Q: What does r²SCAN+rVV10 give for Sr5Ga2P6 [Pbam, No. 55]?
A: The Ga 4s electron count per atom (filled states) is 1.1, the barycentre of the filled part of the Ga 4s band referenced to the valence band edge Ev is -7.47 eV, the Ga 4p electron count per atom (filled states) is 2.0, the P 3p electron count per atom (filled states) is 4.4 and the barycentre of the filled part of the P 3p band referenced to the valence band edge Ev is -2.37 eV.

Q: What does r²SCAN+rVV10 give for ordered CaSe0.75S0.25 [P4/mmm, No. 123]?
A: The Se 4p electron count per atom (filled states) is 5.4, the barycentre of the filled part of the Se 4p band referenced to the valence band edge Ev is -1.53 eV, the S 3p electron count per atom (filled states) is 5.4 and the barycentre of the filled part of the S 3p band referenced to the valence band edge Ev is -1.67 eV.

Task: estimate the r2SCAN meta-GGA result for HfPd2Au6 [C2/m, No. 12].
Answer: Hf 5d electron count per atom (filled states) 2.9, occupied Hf 5d band centre relative to EF -3.72 eV, Pd 4d electron count per atom (filled states) 9.3, occupied Pd 4d band centre relative to EF -2.98 eV, Au 5d electron count per atom (filled states) 9.7 and occupied Au 5d band centre relative to EF -4.72 eV

Task: estimate the r2SCAN meta-GGA result for K4NaZn3F12 [Im-3m, No. 229].
Answer: K 3p electron count per atom (filled states) 6.0, occupied K 3p band centre relative to EF -10.44 eV, Zn 3d electron count per atom (filled states) 9.8, occupied Zn 3d band centre relative to EF -3.88 eV, F 2p electron count per atom (filled states) 5.8 and occupied F 2p band centre relative to EF -2.26 eV